| Crystal | Case | Theory | Remark | Quadrupole coupling C_Q of ¹⁷O [MHz] |
|---|---|---|---|---|
| a-InGaZnO4 cooled at a rate of 270 × 10¹² K/s | O atom (bonded to 1 In and 3 Zn; 2.89 Å from the defect) at an O vacancy (charge 0; the missing O was bonded to 2 In and 2 Zn; nearest metals In at 1.4 Å, Zn at 2.0 Å, Zn at 2.0 Å, Zn at 3.3 Å and Ga at 3.3 Å) | HSE06 on r2SCAN geometries | such values missed their lab check; a learned potential made the glass; the structure isn't a minimum in HSE06; includes a lasting rearrangement of the glass | -4.17 |